First-principles data

r2SCAN run on TaFe3 (Cmcm) finished: magnetocrystalline anisotropy field from self-consistent r2SCAN calculations = 8.0 T, κ (magnetic hardness, r2SCAN, self-consistent) = 1.77, upper bound on the magnetic energy product calculated self-consistently with r²SCAN = 323 kJ/m³, magnetisation μ_0M computed with the r²SCAN functional = 1.27 T
r2SCAN run on Y2Fe3Ir (R-3m) finished: magnetocrystalline anisotropy field from self-consistent r2SCAN calculations = -3.4 T, κ (magnetic hardness, r2SCAN, self-consistent) = 0.00, upper bound on the magnetic energy product calculated self-consistently with r²SCAN = 0 kJ/m³, magnetisation μ_0M computed with the r²SCAN functional = 0.77 T
r2SCAN run on Fe2P (P-62m) finished: magnetocrystalline anisotropy field from self-consistent r2SCAN calculations = 3.5 T, upper bound on the magnetic energy product calculated self-consistently with r²SCAN = 247 kJ/m³, magnetisation μ_0M computed with the r²SCAN functional = 1.12 T
r2SCAN run on Fe3Ge (Immm) finished: magnetocrystalline anisotropy field from self-consistent r2SCAN calculations = 0.7 T, κ (magnetic hardness, r2SCAN, self-consistent) = 0.45, upper bound on the magnetic energy product calculated self-consistently with r²SCAN = 649 kJ/m³, magnetisation μ_0M computed with the r²SCAN functional = 1.84 T
r2SCAN run on W2Fe3Ge (P63/mmc) finished: magnetocrystalline anisotropy field from self-consistent r2SCAN calculations = -33.9 T, κ (magnetic hardness, r2SCAN, self-consistent) = 0.00, upper bound on the magnetic energy product calculated self-consistently with r²SCAN = 0 kJ/m³, magnetisation μ_0M computed with the r²SCAN functional = 1.13 T
r2SCAN run on Mn2TaV3Sb2Te4 (P-3m1) finished: magnetocrystalline anisotropy field from self-consistent r2SCAN calculations = -19.3 T, κ (magnetic hardness, r2SCAN, self-consistent) = 0.00, upper bound on the magnetic energy product calculated self-consistently with r²SCAN = 0 kJ/m³, magnetisation μ_0M computed with the r²SCAN functional = 0.25 T
r2SCAN run on WFe2 Laves phase finished: magnetocrystalline anisotropy field from self-consistent r2SCAN calculations = -7.3 T, κ (magnetic hardness, r2SCAN, self-consistent) = 0.00, upper bound on the magnetic energy product calculated self-consistently with r²SCAN = 0 kJ/m³, magnetisation μ_0M computed with the r²SCAN functional = 1.56 T
r2SCAN run on Fe5OsAl2 (Immm) finished: magnetocrystalline anisotropy field from self-consistent r2SCAN calculations = 2.0 T, κ (magnetic hardness, r2SCAN, self-consistent) = 0.82, upper bound on the magnetic energy product calculated self-consistently with r²SCAN = 448 kJ/m³, magnetisation μ_0M computed with the r²SCAN functional = 1.50 T